{"formula": "c-Si", "case": "Mn_i–B_Si pair, charge +1, spin 5/2, about C3v symmetry, nucleus: Si with 4 Si at 2.35 to 2.47 Å and 1 Mn at 2.48 Å, 2.48 Å from the atom with the most spin, mean of 3 alike", "xc": "HSE06", "remark": "the isotropic part lacks core polarization", "²⁹Si principal hyperfine coupling constant (smallest in magnitude) [MHz]": 0.51, "²⁹Si A-tensor principal component of second-largest magnitude [MHz]": 2.38, "largest-magnitude principal value of the ²⁹Si hyperfine tensor [MHz]": 4.75}
{"formula": "beta-Si3N4", "case": "point defect Mn_Si, charge 0, spin 3/2, about Cs symmetry, nucleus: Si with 4 N at 1.73 to 1.75 Å, 3.1 Å from the atom with the most spin, mean of 2 alike", "xc": "HSE06", "remark": "the isotropic part lacks core polarization", "²⁹Si principal hyperfine coupling constant (smallest in magnitude) [MHz]": -6.82, "²⁹Si A-tensor principal component of second-largest magnitude [MHz]": -7.00, "largest-magnitude principal value of the ²⁹Si hyperfine tensor [MHz]": -9.68}
{"formula": "3C-SiC", "sg": "#216", "case": "point defect Si_i, 3C polytype, charge +1, spin 1/2, about Cs symmetry, nucleus: Si with 3 C at 1.75 to 1.95 Å and 4 Si at 2.14 to 2.48 Å, part of the defect and with the most spin", "xc": "HSE06", "remark": "this charge is never the stable one; the state is in doubt; the isotropic part lacks core polarization", "²⁹Si principal hyperfine coupling constant (smallest in magnitude) [MHz]": -534, "²⁹Si A-tensor principal component of second-largest magnitude [MHz]": -534, "largest-magnitude principal value of the ²⁹Si hyperfine tensor [MHz]": -678}